DFT results

r2SCAN meta-GGA run on HgKSbSr (F-43m) finished: lowest optical phonon at the zone centre (negative if imaginary) = 47.34 cm⁻¹, mean lattice thermal conductivity at 300 K = 0.672 W/(m K), mean lattice thermal conductivity at 300 K with a single isotope of each element = 0.674 W/(m K)